Calculated properties

Within LAK on r²SCAN geometries, an O atom (bonded to 2 Ga and 1 Zn; 3.55 Å from the defect) at an O vacancy holding two H (charge 0; as two H on metals; the missing O was bonded to 2 In and 2 Zn; nearest metals Zn at 1.8 Å, Zn at 2.0 Å, In at 2.2 Å, Ga at 3.4 Å and Ga at 3.5 Å) in amorphous InGaZnO4 generated with a cooling rate of 270 K/ps (remark: such values missed their lab check; a learned potential made the glass; includes a lasting rearrangement of the glass) is found to have a quadrupole coupling C_Q of ¹⁷O of 5.64 MHz.